At the GGA-PBE level, Co3Ti3GeSi2 (space group P-62m) (+1% axial strain in the [1-100] direction) shows a unit-cell edge length a of 6.089 Å, a c lattice constant of 3.758 Å, a volumetric mass density of 6.219 g/cm3, an average nearest-neighbor distance of 2.420 Å, a d_min(Ge–first shell) of 2.410 Å and a d_max from Ge to its first coordination shell of 2.677 Å.
According to GGA-PBEsol, GaAgK2Cl6 (space group Fm-3m) (under biaxial strain of -1.5% in the (111) plane) has a unit-cell edge length a of 9.948 Å, a volumetric mass density of 3.163 g/cm3, an average nearest-neighbor distance of 2.615 Å, a d_min(Cl–first shell) of 2.371 Å, a d_max from Cl to its first coordination shell of 2.603 Å and a (111) out-of-plane strain of 2.014 %.
According to r2SCAN+D3(BJ), Pt2SnSe6 (space group P-3m1) has a unit-cell edge length a of 3.757 Å, a c lattice constant of 16.75 Å, a volumetric mass density of 7.967 g/cm3, an average nearest-neighbor distance of 2.577 Å, a d_min(Se–first shell) of 2.516 Å and a d_max from Se to its first coordination shell of 2.695 Å.
At the GGA-PBEsol level, Zn4Cd3MgO8 (space group Pm) (+1.5% axial strain in the [001] direction) shows a unit-cell edge length a of 5.788 Å, a lattice parameter b of 3.330 Å, a c lattice constant of 11.15 Å, a volumetric mass density of 5.801 g/cm3, an average nearest-neighbor distance of 2.018 Å and a d_min(O–first shell) of 1.947 Å.
According to GGA-PBE, NbVO4 (space group P2_1/c) (ferromagnetically ordered) has a unit-cell edge length a of 5.590 Å, a lattice parameter b of 4.743 Å, a c lattice constant of 5.604 Å, a volumetric mass density of 5.151 g/cm3, an average nearest-neighbor distance of 1.997 Å and a cell angle beta (conventional cell) of 115.6 °.
At the PBE+D3(BJ) level, trigonal Te shows a unit-cell edge length a of 4.308 Å, a c lattice constant of 5.956 Å, a volumetric mass density of 6.639 g/cm3, an average nearest-neighbor distance of 2.930 Å, a d_min(Te–first shell) of 2.930 Å and a d_max from Te to its first coordination shell of 2.930 Å. In the lab, it shows a = 4.457, c = 5.927 Å (hexagonal) and a density of 6.24 g/cm³ (hexagonal (trigonal symmetry), 298 K).
At the GGA-PBE level, BaLaMn2Sb4 (space group I4mm) shows a unit-cell edge length a of 4.436 Å, a c lattice constant of 22.97 Å, a volumetric mass density of 6.416 g/cm3, an average nearest-neighbor distance of 3.011 Å, a d_min(Ba–first shell) of 3.556 Å and a d_max from Ba to its first coordination shell of 4.436 Å.
According to GGA-PBE, Cu2ZnSnSe4 (space group I-42m) has a unit-cell edge length a of 5.763 Å, a c lattice constant of 11.52 Å, a volumetric mass density of 5.440 g/cm3, an average nearest-neighbor distance of 2.464 Å, a d_min(Zn–first shell) of 2.506 Å and a d_max from Zn to its first coordination shell of 2.506 Å. Experimentally, Cu2ZnSnSe4 (I-42m) has a = 5.684, c = 11.353 Å (stannite, XRD) and a density of 5.67 g/cm³ (stannite, 298 K).